Calculated properties

DFT (r2SCAN) run on Y3PS2 (space group P-3m1) finished: unit-cell edge length a = 3.946 Å, cell parameter along the c axis = 9.659 Å, mass per unit volume = 4.612 g/cm³, mean nearest-neighbour (NN) spacing = 2.771 Å, minimum atomic pair distance r_min = 2.767 Å
hybrid DFT (HSE06) run on SnGe8C (space group R3m), (11-20) surface, 7.9 Å film finished: theoretical E_g = 0.18 eV
DFT (PBEsol) run on (110) Heusler NbCo2Al surface (space group Fm-3m), 8.3 Å thin film finished: mean nearest-neighbour (NN) spacing = 2.456 Å, slab thickness between the outermost nuclei = 6.389 Å, minimum atomic pair distance r_min = 2.378 Å
evGW@r²SCAN run on cubic yttrium(III) oxide (space group Ia-3) finished: theoretical width of the largest electronic gap close to E_F = 6.009 eV, theoretical gap between the highest occupied and lowest unoccupied levels = 6.009 eV [observed: band gap 5.6 eV (approximate)]
DFT (r2SCAN) run on Sc4GaTe2Se (space group P2/m) finished: unit-cell edge length a = 6.970 Å, b-axis lattice constant = 3.998 Å, cell parameter along the c axis = 7.052 Å
hybrid DFT (HSE06) run on (100) TiNi4Cu3 surface (space group I4/mmm), 3.6 Å thin film (remark: doubtful: it includes the strain energy of another functional's geometry) finished: E_surf = 1.91 J/m^2
DFT (r2SCAN) run on MgNiAu6 (space group P4/mmm), neutral magnesium antisite on the gold site (Mg_Au) (site 1 of 2), 32-atom cell, chemical potentials of the pure elements finished: energy of formation = -1.05 eV
r²SCAN+D3(BJ) run on Zr5Si3N (space group P63/mcm), Hf substituting for Zr (8-fold site), 1 in 20 finished: substitution energy = 0.08 eV